## ordered Sc₀.₄Al₀.₆N (space group #44)
PBEsol results
remark: doubtful
harmonic average of the effective mass of holes over crystal directions: 4.143 m_e

## Ga₄Ag₄ScZr₃ (space group #12)
r2SCAN results
density of states within about 0.4 eV of the Fermi energy: 0.631 states/eV per atom
ω_max(Γ) of the simulation cell: 235.4 1/cm
enthalpy of mixing ΔH_mix from the P63/mmc end members ScAgGa and ZrAgGa: -1.684 meV/atom

## Co₄Ir (space group #166)
r2SCAN+rVV10 results
density of states within about 0.2 eV of the Fermi energy: 0.858 states/eV per atom
electron spin polarization in an energy window around EF: -66.55 %
largest local magnetic moment (spin contribution): 2.044 μB

## HgZnMgO₃ (space group #10), +2% uniaxial strain parallel to [001]
PBEsol results
remark: without LO-TO splitting
highest optical phonon frequency at Γ: 663 1/cm

## AlK₂H₅ (space group #123)
HSE06 results
calculated smallest direct gap: 3.726 eV

## Ag₂SrBaSe₃ (space group #8)
N12 results
atomic volume: 26.6 Å³/atom

## RuIrW₂ (space group #65)
HSE06 results
calculated band gap Eg: 0.00 eV

## anatase TiO₂ (space group #141), under +1.5% shear between [100] and [001]
GFN1-xTB (tight binding) results
calculated band gap Eg: 1.73 eV
experimental value: unstrained TiO2 (anatase, I41/amd): band gap = 3.2 eV (bulk value)